First-principles data

Task: estimate the r2SCAN+rVV10 result for Ag2NaK3As2 [Pm, no. 6].
Answer: K 3p orbital occupancy per atom 6.0, occupied K 3p band center relative to the valence band maximum -14.40 eV, Ag 4d orbital occupancy per atom 9.8, occupied Ag 4d band center relative to the valence band maximum -4.08 eV, As 4s orbital occupancy per atom 1.8 and occupied As 4s band center relative to the valence band maximum -9.66 eV

Task: estimate the r2SCAN result for SrZnOSe [P212121].
Answer: shortest Zn–O distance 1.94 Å, shortest Sr–O distance 2.44 Å and shortest Zn–Se distance 2.46 Å